DFT results

Crystal  Symmetry  System  Theory  Remark  Result
In5La9Ru4  I4/mmm, tetragonal  Mg_In defect (8-fold site), 1 in 10  r2SCAN  -  near-Fermi-level density of states (DOS, window half-width ≈ 0.4 eV) 0.743 states/eV per atom
Cu7In6  R-3m, rhombohedral  Zn_In defect (16-fold site), 1 in 24  BEEF-vdW  -  near-Fermi-level density of states (DOS, window half-width ≈ 0.4 eV) 0.338 states/eV per atom
In3Sn  I4/mmm, tetragonal  Sb_Sn defect, 1 in 8  LDA  doubtful  near-Fermi-level density of states (DOS, window half-width ≈ 0.4 eV) 0.415 states/eV per atom
PtNi3B2  Fmm2  -  WC  -  near-Fermi-level density of states (DOS, window half-width ≈ 0.4 eV) 0.615 states/eV per atom
Nb2Pd9Sb  P4/mmm, tetragonal  neutral Va_Nb defect, 24-atom cell  r²SCAN+rVV10+SOC  -  near-Fermi-level density of states (DOS, window half-width ≈ 0.4 eV) 0.430 states/eV per atom
BaPt2Al2  P4/nmm  neutral Ba vacancy, 30-atom cell  r2SCAN  -  near-Fermi-level density of states (DOS, window half-width ≈ 0.4 eV) 0.493 states/eV per atom
BiPd9Sn2  P4/mmm, tetragonal  neutral Sn_Pd defect (site 3 of 4), 24-atom cell  SCAN+rVV10  -  near-Fermi-level density of states (DOS, window half-width ≈ 0.4 eV) 0.526 states/eV per atom
Ga4Pt3SnSr2  P-4m2, tetragonal  -  HSE06  -  near-Fermi-level density of states (DOS, window half-width ≈ 0.4 eV) 0.393 states/eV per atom
Pd7SnTe8  P2/m, monoclinic  middle pair  HSEsol  -  near-Fermi-level density of states (DOS, window half-width ≈ 0.4 eV) 0.442 states/eV per atom
NbSn4Ta  I4/mcm, tetragonal  As_Sn defect, 1 in 16  PBEsol  -  near-Fermi-level density of states (DOS, window half-width ≈ 0.4 eV) 0.555 states/eV per atom
Au2NiSc3  P4/mmm, tetragonal  -  HSE06  -  near-Fermi-level density of states (DOS, window half-width ≈ 0.4 eV) 0.525 states/eV per atom
In5Sc3  Cmmm, orthorhombic  neutral Va_In defect (site 1 of 3), 32-atom cell  PBEsol  -  near-Fermi-level density of states (DOS, window half-width ≈ 0.4 eV) 0.671 states/eV per atom
Ca4LaSr2  P3m1, trigonal  neutral Sr_La defect, 28-atom cell  PBEsol+SOC  -  near-Fermi-level density of states (DOS, window half-width ≈ 0.4 eV) 1.439 states/eV per atom
BiMnPd6  P4/mmm, tetragonal  neutral Va_Pd defect (next to 4 Bi and 8 Pd), 32-atom cell  HSE06  -  near-Fermi-level density of states (DOS, window half-width ≈ 0.4 eV) 0.388 states/eV per atom; electron spin polarization in an energy window around E_F -5.44 %; total magnetic moment per cell 19.05 μB; largest atomic spin magnetic moment 4.506 μB
α-Cu3V2O8  P-1  Ru substituting for Cu (5-fold site), 1 in 6  PBEsol  doubtful: the moment doesn't fit the electron count, so bands are partly filled on this k-mesh  near-Fermi-level density of states (DOS, window half-width ≈ 0.4 eV) 0.447 states/eV per atom; electron spin polarization in an energy window around E_F -27.05 %; total magnetic moment per cell 2.706 μB; largest atomic spin magnetic moment 0.418 μB
Pt2Ni12Si7  P-6  neutral Pt vacancy (site 2 of 2), 42-atom cell  TM  -  near-Fermi-level density of states (DOS, window half-width ≈ 0.4 eV) 0.451 states/eV per atom
Ag3Pd12V  P4/mmm, tetragonal  neutral vanadium antisite on the Ag site (site 1 of 2), 32-atom cell  r2SCAN  doubtful: the cells may be in different spin or electronic states, so their differences needn't come from the stated change  near-Fermi-level density of states (DOS, window half-width ≈ 0.4 eV) 0.988 states/eV per atom; total magnetic moment per cell 4.178 μB
GaGe3Ni4Sc2  P-4m2, tetragonal  Zn_Ga defect, 1 in 4  HSE06  -  near-Fermi-level density of states (DOS, window half-width ≈ 0.4 eV) 0.454 states/eV per atom
GaIrRhZn  F-43m, cubic  Pd_Ir defect, 25% Pd  PBEsol  -  near-Fermi-level density of states (DOS, window half-width ≈ 0.4 eV) 0.230 states/eV per atom
RhSnZr6  Pm-3, cubic  -  r2SCAN  -  near-Fermi-level density of states (DOS, window half-width ≈ 0.4 eV) 1.087 states/eV per atom
Cu8In3Sn  Cm, monoclinic  neutral Va_In defect (next to 12 Cu and 4 In), 36-atom cell  PBEsol  -  near-Fermi-level density of states (DOS, window half-width ≈ 0.4 eV) 0.304 states/eV per atom
FeAl3Si2  Pbcn  Ni substituting for Fe, 1 in 4  LDA  -  near-Fermi-level density of states (DOS, window half-width ≈ 0.4 eV) 0.236 states/eV per atom
CuNi3Sb4Sr2  C222, orthorhombic  Ag_Ni defect (5-fold site), 1 in 9  HSE06  -  near-Fermi-level density of states (DOS, window half-width ≈ 0.4 eV) 0.354 states/eV per atom
HfNbTe4  P-3m1, trigonal  Al_Nb defect, 1 in 4  rVV10  -  near-Fermi-level density of states (DOS, window half-width ≈ 0.4 eV) 0.453 states/eV per atom
CuMgY  C2/m, monoclinic  -  HSE06  -  near-Fermi-level density of states (DOS, window half-width ≈ 0.4 eV) 0.569 states/eV per atom
Au3CaZn3  P63/m, hexagonal  -  HSEsol  doubtful  near-Fermi-level density of states (DOS, window half-width ≈ 0.4 eV) 0.207 states/eV per atom
PdNiGe  P4/nmm  Bi substituting for Ni, 1 in 8  HISS  -  near-Fermi-level density of states (DOS, window half-width ≈ 0.4 eV) 0.326 states/eV per atom
Y5SnSe4  I4/m  I substituting for Se, 1 in 12  OFR2  -  near-Fermi-level density of states (DOS, window half-width ≈ 0.4 eV) 0.445 states/eV per atom
Ge2MgRu2  I4/mmm, tetragonal  Mn_Ru defect, 1 in 10  HISS  -  near-Fermi-level density of states (DOS, window half-width ≈ 0.4 eV) 0.292 states/eV per atom; electron spin polarization in an energy window around E_F -0.12 %; total magnetic moment per cell 3.75 μB; largest atomic spin magnetic moment 4.109 μB
VCo3  Pm-3m  Zr substituting for V, 1 in 8  r2SCAN  -  near-Fermi-level density of states (DOS, window half-width ≈ 0.4 eV) 0.865 states/eV per atom
C2N2NbZr3  R-3m, rhombohedral  -  vdW-DF2  -  near-Fermi-level density of states (DOS, window half-width ≈ 0.4 eV) 0.323 states/eV per atom
TiS2  P42/mnm  -  MS-PBEl  -  near-Fermi-level density of states (DOS, window half-width ≈ 0.4 eV) 0.142 states/eV per atom